Q: What does r2SCAN on r2SCAN+rVV10 geometries give for an O atom (in C5H2F6O2; bonded to H and C; donating an H bond to O) of reacted hexafluoroacetylacetone (enol) (turned into C6H5F6O2 (with CH3 from the slab, on Si)) on amorphous SiO2 with 4.1 Si-CH3 per nm² (coverage 0.69 per nm²) (remark: one small patch, and a learned potential made the glass; other products may be lower)?
A: The Bader charge on O in the ground state is -1.18 e, the net Bader charge of the core-ionized oxygen atom, core-hole charge included is -0.74 e and the gain in QTAIM electron population of the adsorbate due to the core hole (exaggerates the charge transfer) is 0.14.

Task: estimate the r2SCAN on r2SCAN+rVV10 geometries result for an O atom (bonded to N, and to Hf of the surface) of intact adsorbed N2O on hydroxylated (-111) surface of monoclinic HfO₂ with 2.3 terminal and 2.3 bridging OH groups per nm² (coverage 0.76 per nm²) (remark: less sure, as electrons probably drifted into a level that the hole pulls down).
Answer: net Bader charge of the core-ionized oxygen atom, core-hole charge included -0.27 e and gain in QTAIM electron population of the adsorbate due to the core hole (exaggerates the charge transfer) 0.17

Q: What does r2SCAN on r2SCAN+rVV10 geometries give for an O atom (in OH; bonded to H, and to Zr of the surface; accepting an H bond from O) of reacted H2O (split into OH (on Zr) and H (on O)) on clean m-ZrO₂(-111) (coverage 0.75 per nm²) (remark: other products may be lower)?
A: The Bader charge on O in the ground state is -1.27 e, the net Bader charge of the core-ionized oxygen atom, core-hole charge included is -0.77 e and the gain in QTAIM electron population of the adsorbate due to the core hole (exaggerates the charge transfer) is 0.29.

Q: What does r2SCAN on r2SCAN+rVV10 geometries give for a surface O atom (bonded to H and 2 Al, and to Al of the adsorbate; donating 2 H bonds to O; 0.2 Å above the adsorbate-free surface's top heavy atom) beside the adsorbed product of the step O-H* + AlMe3 → O-AlMe2* + CH4 on hydroxylated α-Al2O3(0001), with 15.3 bridging OH per nm² (coverage 0.73 per nm²) (remark: the product may have lower forms)?
A: The Bader charge on O in the ground state is -1.56 e and the net Bader charge of the core-ionized oxygen atom, core-hole charge included is -0.97 e.

Task: estimate the r2SCAN result for Sn on Ga's site next to a vacancy of O in InGaZnO4 [P2/m] (Ga and Zn ordered in rows, charge +1, on the O site with 2 Ga at 1.88 to 2.15 Å and 2 Zn at 1.97 Å).
Answer: O Bader charge (one atom, 2.3 Å from the defect center) -1.30 e, avg. Bader charge (2 Zn sites, 2.4 Å from defect center) 1.19 e, O Bader charge (one atom, 2.5 Å from the defect center) -1.30 e, avg. Bader charge (2 O sites, 2.6 Å from defect center) -1.29 e, Ga Bader charge (one atom, 2.7 Å from the defect center) 1.87 e and avg. Bader charge (2 O sites, 3.0 Å from defect center) -1.29 e